{"compound": "tetragonal BaMgAsF", "space_group": "No. 129", "method": "rev-vdW-DF2", "energy of formation [eV/atom]": -2.11}
{"compound": "K5H4F", "space_group": "R-3m", "method": "r2SCAN", "energy of formation [eV/atom]": -0.81}
{"compound": "monoclinic Mg2RhAlIn2", "space_group": "No. 12", "method": "PBEsol", "energy of formation [eV/atom]": -0.22}
{"compound": "triclinic CaMg2Al2Se6", "space_group": "No. 1", "method": "MS1", "remark": "doubtful: it includes the strain energy of another functional's geometry", "energy of formation [eV/atom]": -1.24}